Computed values

## the gas-phase ion-pair formation e⁻ + MoCp2H2 → MoCpH2⁺ (rearranged) + Cp⁻ + e⁻
ωB97M-V//ωB97X-D3(BJ) results
remark: not checked against measurements
thermochemical threshold energy at 0 K: 9.74 eV

## tetragonal P42/nmc phase of HfO2 with Sn on 3.12% of the cation sublattice and charge-uncompensated vacancies on 1.56% of the O sublattice, stress-free, one quasi-random Hf31SnO63 cell
HSE06 on r2SCAN+rVV10 geometries results
remark: not checked against measurements
highest filled level relative to the polar Pca21 phase's (aligned at the anions): 0.02 eV
lowest empty level relative to the polar Pca21 phase's (aligned at the anions): 0.58 eV

## reaction Ta(O)H2(g) + e⁻ → TaH2⁺(g) + O(g) + 2e⁻
ωB97M-V//ωB97X-D3(BJ) results
remark: not checked against measurements
thermochemical threshold energy at 0 K: 15.75 eV

## gallium zinc oxide (amorphous, 1 Ga per 5 Zn), Zn atom (bonded to 4 O at 1.87 to 2.04 Å), defect-free, quenched sample 2
LAK on r2SCAN geometries results
remark: such values missed their lab check; a learned potential made the glass
quadrupole coupling C_Q of ⁶⁷Zn: -18.8 MHz